Computed values

AlF₈HgLi₂ in Cmmm, #65 by r²SCAN → effective mass of electrons along the crystallographic a axis 2.6 m_e, electron effective mass along the c axis 4.6 m_e, effective electron mass in the b direction 38 m_e
Cd₅S₄Te in P3m1, #156 by r2SCAN+rVV10 → mean net atomic charge of Cd from Bader analysis 0.87 e, mean net atomic charge of Te from Bader analysis -0.61 e, mean net atomic charge of S from Bader analysis -0.94 e
Fr₂Te in Fm-3m, #225 by r2SCAN + spin-orbit coupling → spin splitting ΔE_VB 0.00 meV, valence-band spin-splitting constant 0.00 eV Å, magnitude of the conduction-band spin splitting 0.00 meV, spin-splitting coefficient α_CB 0.00 eV Å
Sr2Zn4InSi3 in P-4m2 by r²SCAN → interband imaginary permittivity ε″ at 0.5 eV 18, interband imaginary permittivity ε″ at 0.75 eV 16, interband imaginary permittivity ε″ at 1 eV 15, interband imaginary permittivity ε″ at 1.25 eV 14, interband imaginary permittivity ε″ at 1.5 eV 13, interband imaginary permittivity ε″ at 2 eV 19
CaSb₂ in Cmcm, #63 by r2SCAN+rVV10 → electric field gradient V_zz at Ca 0.64 ×10²¹ V/m², η of the EFG at Ca 0.90, modulus of the calcium nuclear quadrupole coupling e²Qq/h 0.635 MHz, Ca NQR frequency ν_NQR (highest line) 0.124 MHz
Lu₂O₆Pu in Immm, #71 by r2SCAN+U → mean net atomic charge of Lu from Bader analysis 2.26 e, mean net atomic charge of Pu from Bader analysis 2.70 e, mean net atomic charge of O from Bader analysis -1.20 e
In₄Lu₅Pd₂ in Pbam, #55 by r²SCAN → Fermi-level density of states 0.50 per eV per atom
NiIrO4 in P2/c by r2SCAN+U → net magnetization 0.00 Bohr magnetons per atom
Pt7Zn3 in C2/m by r²SCAN → stiffness coefficient c46 6.4 GPa
pyroxmangite (MnO₃Si) by r2SCAN+U → electron effective mass m* along a direction tilted 44° from the reciprocal axis b* 0.44 m_e, effective mass m_n* for electrons 19° away from the a axis 0.46 m_e, electron effective mass along a direction 40° from [001] 0.48 m_e
NiSiTi₄ in P4/mcc, #124 by r²SCAN → mean Bader atomic volume of titanium 13.3 Å^3, mean Bader atomic volume of nickel 18.1 Å^3, mean Bader atomic volume of silicon 20.3 Å^3
AcFePuO6 in P312 by r2SCAN+U shifted to the HSE06 gap → refractive index n (λ → ∞) 2.13, electronic contribution to the dielectric constant 4.54, refractive index at 589 nm 2.23, optical anisotropy Δn in the long-wavelength limit 0.175, birefringence at a wavelength of 589 nm 0.240, direct absorption edge (α = 1 μm⁻¹) 2.61 eV
PrSmBr5 in P21/m by r2SCAN+rVV10 shifted to the HSE06 gap (remark: 4f levels left out) → calculated absorption edge offset above E_g 0.20 eV, direct absorption edge (α = 10 μm⁻¹) 1.88 eV, α_dir(589 nm) 13 per μm, photovoltaic efficiency limit of a 0.5 μm film from direct optical transitions 23.6 %
FrGdMnSe3 in Cmcm by r2SCAN+rVV10 → electron effective mass 3.40 m_e
Na2ZnInF8 in P2/m by HSE → calculated energy gap 1.84 eV
C8H18O12U in P-1 by r2SCAN+rVV10 → stiffness coefficient c24 3.4 GPa, stiffness coefficient c25 1.8 GPa, stiffness coefficient c26 1.1 GPa, stiffness coefficient c34 4.7 GPa, stiffness coefficient c35 2.5 GPa, stiffness coefficient c36 2.6 GPa